Computed values

single In vacancy near where Al₂O₃ meets the As-terminated (001) face of In₀.₅Ga₀.₅As, 5.4 Å into In₀.₅Ga₀.₅As from interface 2, lower As-terminated (001) In₀.₅Ga₀.₅As against Al₂O₃, site bonded to 4 As | TASK (remark: one site in one model; a metastable level in HSE06; the same calculation in HSE06 missed its lab check) | ε(-2/-3) − E_VBM, In₀.₅Ga₀.₅As: 0.74 eV